CsMgH3 [P63/mmc] was studied in the Bethe-Salpeter equation (on r²SCAN's bands), where its Bethe-Salpeter binding energy E_b of the first singlet exciton equals 1.063 eV, its energy separation from S_1 to the first bright excitonic state equals 929 meV and its singlet–triplet energy gap ΔE_ST equals 277.5 meV.
NaH2F6B [C2, monoclinic] was studied in r²SCAN+rVV10, where its enthalpy of formation equals -2.55 eV per atom.
Within r²SCAN, of the electrons alone, at long wavelengths, α-sodium metavanadate is found to have a refractive index of 1.780 and a birefringence δ of 0.211. Experimentally, NaVO3 (β, metamunirite, Pnma) has a refractive index of 1.78 (at 589 nm, least principal value).
Within r²SCAN, KSi2N3 [Cmc21] is found to have a mean atomic volume of 11.2 Å3/atom.
Within HSE06, Na2CuBN2 [I4/mmm] (remark: without LO-TO splitting) is found to have a maximum zone-center phonon frequency (no LO-TO splitting) of 1741 1/cm.
Ti4GaAlN2 [P-6m2] was studied in r²SCAN, where its magnetic moment per atom equals 0.00 μB per atom.
Within r²SCAN+rVV10, zirconium pentatelluride (ZrTe5) [Cmcm, orthorhombic] is found to have a spectral width of the hyperbolic region of 0.00 eV, a C* value in CIELAB colour space of 9, a CIE L* of 70, a CIELAB a* of 5, a colour coordinate b* of 7 and a solar absorptance of a flat surface of 53 %.
W3HfN [P4/nmm, tetragonal] was studied in r²SCAN, where its calculated density equals 17.31 g cm⁻³, its ΔE vs. competing phases equals 54 meV/atom, its cohesive energy per atom equals 7.72 eV per atom and its DOS at the Fermi level equals 0.39 per eV per atom.
barium hydride iodide (BaHI) [P4/nmm, tetragonal] was studied in PBEsol, where its calculated direct band gap equals 2.42 eV.
Within LDA, platinum monoboride (PtB) [R-3m, rhombohedral] is found to have a TDDFT absorption depth at 30.4 nm of 13.2 nm, a TDDFT absorption depth at 58.4 nm of 6.3 nm, a reflectance at a wavelength of 30.4 nm from time-dependent density functional theory of 1.94 % and a reflectance at a wavelength of 58.4 nm from time-dependent density functional theory of 20.9 %.
Hg3Se2Cl2 [P-4m2, tetragonal] was studied in r²SCAN+rVV10, averaged at 300 K, where its average hole effective mass equals 0.90 m0.
Within r²SCAN, Hg2MgLi [P4/mmm, tetragonal] is found to have a calculated density of 9.36 g cm⁻³, a ΔE vs. competing phases of -4 meV/atom, a cohesive energy per atom of 1.37 eV per atom and a DOS at the Fermi level of 0.29 per eV per atom.
zircon-type scandium arsenate [I4_1/amd, tetragonal] was studied in HSE06, where its magnetic moment per atom equals 0.00 μB per atom.
Within r²SCAN, AuYO2 [R-3m, rhombohedral] is found to have a magnetic moment per atom of 0.00 μB per atom.
ZnCu [Pnma, orthorhombic] was studied in r²SCAN, where its calculated density equals 8.61 g cm⁻³, its ΔE vs. competing phases equals 9 meV/atom, its cohesive energy per atom equals 2.78 eV per atom and its DOS at the Fermi level equals 0.29 per eV per atom. In the lab, ZnCu (zhanghengite, Pm-3m) shows a density of 8.32 g/cm³ (calculated from X-ray cell).
lithium gallium hydride (LiGaH4) [I-4, tetragonal] was studied in r²SCAN, static, by perturbation theory, where its static powder d_eff equals 0.27 pm/V and its largest zero-frequency second-harmonic coefficient d for co-polarized fields equals 0.37 pm/V.